Crystal & Space group & Case & Method & Remark & Result \\
\hline
ordered GeS0.5Te0.5(100) slab & P2_1/m, no. 11 & 11.5 Å film & HSEsol+SOC & - & ionization potential 4.82 eV \\
wolframite-type MgWO4 & P2/c, no. 13 & Bi_Mg, 1 in 4 & vdW-DF2 & - & net spin moment of the cell 1 μB; largest spin moment on one atom 0.314 μB \\
GaO(001) slab & P4_12_12, no. 92 & 11.2 Å film & GGA-PBEsol & - & surface energy 1.61 J/m2 \\
ordered Hf0.5Zr0.5O2 & I4_1/amd, no. 141 & neutral Va_Zr, 24-atom cell & LAK & - & net spin moment of the cell 4 μB; largest spin moment on one atom 0.447 μB \\
Co3Si2 & P-3m1, no. 164 & Sb_Si, 1 in 12 & r²SCAN & doubtful & substitution energy 2.52 eV \\
Zr2Au2AlGa & P-4m2 & - & N12 & doubtful: the gap is so narrow that the bands may be inverted & electron effective mass 0.16 m_e \\
YPd2Ga & - & (100) film, about 7 Å thick & BEEF-vdW & - & work function 4.49 eV \\
Ga5AlN3As3 & P3m1, no. 156 & - & LAK & - & density of states within about 0.4 eV of the Fermi level 0.065 states/eV per atom \\
HfZrSn2Se8 & P-3m1, no. 164 & I_Se (site 2 of 4), 1 in 24 & vdW-DF2 & doubtful & substitution energy -0.31 eV \\
AuAg(001) slab & Pmma, no. 51 & 15.0 Å film & HSE & - & calculated band gap 0.00 eV \\
CeSF & P4/nmm & - & GGA-PBEsol & doubtful & density of states within about 0.2 eV of the Fermi level 2.366 states/eV per atom \\
BaZnOS & Pca21 & (100) surface, 6.2 Å film & SevenNet-l3i5 (machine-learned potential) & - & surface energy 0.30 J/m2 \\